Calculations on Br substituting for Te in Cu2CdSiS2Te2 (C2) (1 in 8) with HSE06 yield a theoretical maximum gap around the Fermi energy of 0.929 eV and a theoretical energy gap between occupied and unoccupied states of 0.000 eV.

With DD-r2SCANH, we obtain for Ru substituting for Mg in MgC2 (P42/mnm) (6.25% Ru) a theoretical maximum gap around the Fermi energy of 3.868 eV and a theoretical energy gap between occupied and unoccupied states of 3.868 eV.

Calculations on the point defect Vac_Ga[0] in Ga2AlBN4 (P-42m, No. 111) (32 atoms per supercell) with PBEsol yield a theoretical maximum gap around the Fermi energy of 2.106 eV.

Calculations on Mg2Cd3HgTe6 (P-4m2, No. 115) with HSE06 yield a theoretical maximum gap around the Fermi energy of 1.561 eV and a theoretical energy gap between occupied and unoccupied states of 1.561 eV.